DFT results

With transition-state theory on rev-vdW-DF2//r2SCAN+rVV10, we obtain for the reaction Hf(MeCp)2Me2 → Hf(MeCp)Me2* + MeCp* (Hf(MeCp)2Me2 = dimethylbis(methylcyclopentadienyl)hafnium) on bare W(110) surface (A = 1.13 nm², P = 10 Pa) (remark: this method missed its lab check on sticking probabilities; a higher saddle may lie on the way; crowded by its periodic images; no saddle was found; other bonds change too; the adsorbed molecule has a nearly broken bond; the product can fall back, so it assumes a further step that takes 1 s; with estimated vibrations) a log10 of the net rate per site in s⁻¹, ignoring competing reactions (150 °C) of -3.9, a log10 of the net rate per site in s⁻¹, ignoring competing reactions (250 °C) of -3.1, a log10 of the net rate per site in s⁻¹, ignoring competing reactions (350 °C) of -2.5 and a log10 of the net rate per site in s⁻¹, ignoring competing reactions (450 °C) of -2.2.

Calculations on a Zn atom (bonded to 4 O; to 5 O without the defect; 2.54 Å from the defect) at an O vacancy (charge +2; the missing O was bonded to 4 Zn; nearest metals Zn at 1.9 Å, Zn at 2.0 Å, Zn at 2.1 Å, Zn at 2.5 Å and Zn at 2.9 Å) in amorphous InZnO_x (In/Zn = 1/5) with r2SCAN meta-GGA (remark: not checked against measurements; a learned potential made the glass; without the cell's charged background, about 0.2 eV higher per unit of positive charge; with the core hole its sign may differ) yield an initial-state Zn 1s binding-energy shift (relative to its element's mean in the defect-free film) of 0.39 eV and an initial-state Zn 1s binding-energy shift (relative to the same atom without the defect) of 0.60 eV.

With PBEsol on r2SCAN+rVV10 geometries, we obtain for the short-circuited Ru(0001)/Pca2_1-Hf0.5Zr0.5O2(111)/Ru(0001) heterostructure (6 cation planes thick, ordered alloy, hcp Ru strained to fit the film, abrupt single-domain model, polarization counted from cubic fluorite, with 1 O removed for each outermost cation at its top interface, polarized away from the top interface) (remark: not checked against measurements; includes any change in the interface's reconstruction) an energy change from the stoichiometric interface (relative to O2 at 0 K, uncorrected) of 3.87 eV per O removed.

With PBEsol on HSE06 geometries, we obtain for the B_C–B_C complex in 4H-SiC (4H polytype, charge +1, spin 1/2, on the quasi-cubic site of C and the quasi-cubic site of C, about C1 symmetry, nucleus: Si with 3 C at 1.88 to 1.89 Å and 1 B at 1.97 Å, 1.97 Å from the atom with the most spin) (remark: probably depends on the cell's size; the isotropic part lacks core polarization) an isotropic ²⁹Si hyperfine coupling a of 4.32 MHz and an axial ²⁹Si hyperfine coupling b (A∥ = a + 2b) of -4.35 MHz.

With r2SCAN+rVV10, we obtain for initially bare Ge(100), with buckled dimers (p(2×2)), after adsorbing 4.7 HCl per nm² (1.28 nm² cell) (remark: a rebuilt layer, which a real surface needn't reach; this method missed its lab check on level shifts) a highest occupied level of the slab (relative to vacuum) of -6.05 eV and a lowest unoccupied level of the slab (relative to vacuum) of -4.59 eV.

With HSE06//r2SCAN+rVV10, we obtain for GaN(0001) with every outermost Ga singly capped (OH:H2O = 3:1), after adsorptive uptake of 3.8 HCl nm⁻² (lateral cell area of 1.05 nm²) (remark: a rebuilt layer, which a real surface needn't reach; the polar slab has an unscreened field; the starting surface has a lower form) a shift of the vacuum level from the unmodified surface (against the potential deep in the slab) of 1.60 eV.

With GGA-PBEsol, we obtain for the 180° DW on (100) in tetragonal BaTiO3 (in-plane strain η1 = η2 = -2% (Voigt), polar axis along 3) (remark: not checked against measurements) a wall energy of 22.2 mJ/m², a barrier for the whole wall to move one step of 91.8 mJ/m² and a change in polarization across the wall of 93.8 μC/cm².

Calculations on the reaction MoOBr4* → MoBr4* + O* on Si-terminated tetragonal MoSi2(112) with optB88-vdW//rev-vdW-DF2 (remark: this method puts whole depositions too far uphill; the surface itself rearranges) yield a reaction energy (each species adsorbed separately) of -0.18 eV.

Calculations on Te replacing Mo at the peak of the γ-surface path for a 1/2[11-1] displacement on (112) in Mo in Im-3m with PBEsol on r2SCAN geometries (remark: not checked against measurements) yield a segregation energy (on the site nearest the fault plane, negative if bound) of -1.144 eV.

Calculations on an O atom (bonded to 2 Ga and 2 Zn; 2.84 Å from the defect) at an O vacancy holding one H (charge +1; as H on metal; the missing O was bonded to 2 Ga and 1 Zn; nearest metals Ga at 1.8 Å, Zn at 2.0 Å, Ga at 2.7 Å, Zn at 3.1 Å and Zn at 3.6 Å) in low-density a-InGaZnO4 (ρ = 5.24 g/cm³) with HSE06 on r2SCAN geometries (remark: such values missed their lab check; a learned potential made the glass) yield a quadrupole coupling C_Q of ¹⁷O of 2.49 MHz.

With HISS, we obtain for interstitial H in non-crystalline Ga2O3 (180-atom model no. 3, EF = E_CBM, chemical potential from ½H2) (remark: a learned potential made the glass; not checked against measurements) a formation energy at the most stable site (charge +1) of 0.02 eV and a formation energy at the most stable site (charge -1, counting only the hydride at -1) of -0.15 eV.

With CCSD(T)//ωB97X-D3(BJ), we obtain for the gas-phase dissociation MoF3(NH2) → MoF2(NH2) + F (remark: not checked against measurements) a bond dissociation energy at 0 K of 4.52 eV.